Computed values

- Mg in place of one Cu atom 1.8 Å below the Cu(100) surface: rev-vdW-DF2 (remark: this method missed its lab check on pure metals) substitution energy (Mg taken from solid Mg, Cu returned to solid Cu) -0.15 eV, segregation energy (from the like site 5.4 Å deep, negative if this site is favored) -0.02 eV
- Al in place of one Mo atom 0.7 Å below the stepped Mo(321) surface: r2SCAN+rVV10 on rescaled rev-vdW-DF2 geometries (remark: the same calculation in rev-vdW-DF2 missed its lab check on pure metals) substitution energy (Al taken from solid Al, Mo returned to solid Mo) -1.36 eV, segregation energy (from the like site 4.0 Å deep, negative if this site is favored) -0.80 eV
- substitutional V on the Ta site in amorphous Ru₅₀Ta₅₀, avg. over sites: PBEsol on r2SCAN geometries (remark: not checked against measurements; a learned potential made the glass; only 2 sites gave a value) substitution energy (against bulk V and bulk Ta) 0.34 eV
- B_Si in NiSi(010) (Ni/Si-terminated, site depth 1.6 Å), indices refer to a cell with b < a < c: rev-vdW-DF2 (remark: this method missed its lab check on pure metals) substitution energy (B taken from gaseous BH3 minus 3/2 H2, Si returned to solid Si) -0.07 eV, segregation energy (from the like site 5.0 Å deep, negative if this site is favored) -0.19 eV
- C in place of one Ti atom in the top plane of the Si/Ti-terminated C54-TiSi2(131) surface, axes a < b < c, C relaxes off the site: RPBE on rescaled rev-vdW-DF2 geometries (remark: the same calculation in rev-vdW-DF2 missed its lab check on pure metals; metastable, as the impurity lies lower away from the site) substitution energy (C taken from gaseous CH4 minus 2 H2, Ti returned to solid Ti) 4.40 eV, segregation energy (from the like site 4.6 Å deep, negative if this site is favored) -2.08 eV
- substitutional O on one Si site 3.2 Å below the Si-terminated Mo₃Si(110) surface, O moves off-site on relaxation: RPBE on rescaled rev-vdW-DF2 geometries (remark: the same calculation in rev-vdW-DF2 missed its lab check on pure metals) substitution energy (O taken from gaseous H2O minus H2, Si returned to solid Si) 4.32 eV
- B in place of one Si atom 1.4 Å below the Si-terminated MnP-type RhSi(011) surface, axes b < a < c: rev-vdW-DF2 (remark: this method missed its lab check on pure metals) substitution energy (B taken from gaseous BH3 minus 3/2 H2, Si returned to solid Si) 0.72 eV, segregation energy (from the like site 4.2 Å deep, negative if this site is favored) -0.06 eV
- W in place of one Si atom 6.1 Å below the Si-terminated CoSi2(111) surface: r2SCAN+rVV10 on rescaled rev-vdW-DF2 geometries (remark: the same calculation in rev-vdW-DF2 missed its lab check on pure metals; the thin clean slab is slightly more stable with its upper planes slid) substitution energy (W taken from solid W, Si returned to solid Si) 0.97 eV
- Ti_Ir defect 3.8 Å below the Ir(100) surface: rev-vdW-DF2 (remark: this method missed its lab check on pure metals; the real surface reconstructs, unlike this one) substitution energy (Ti taken from solid Ti, Ir returned to solid Ir) -2.40 eV
- Ni in place of one Co atom 4.0 Å below the ferromagnetic Co(0001) surface: BEEF-vdW on rescaled rev-vdW-DF2 geometries (remark: the same calculation in rev-vdW-DF2 missed its lab check on pure metals) substitution energy (Ni taken from ferromagnetic solid Ni, Co returned to ferromagnetic solid Co) -0.03 eV
- single Ta_Si defect 2.5 Å beneath the Si-terminated t-WSi₂(112) surface: rev-vdW-DF2 (remark: this method missed its lab check on pure metals) substitution energy (Ta taken from solid Ta, Si returned to solid Si) 1.23 eV, segregation energy (from the like site 4.4 Å deep, negative if this site is favored) -0.29 eV
- single Cu-for-Mo substitution 4.6 Å deep in the Si-terminated (10-11) slab of hexagonal MoSi₂: rev-vdW-DF2 (remark: this method missed its lab check on pure metals) substitution energy (Cu taken from solid Cu, Mo returned to solid Mo) 2.73 eV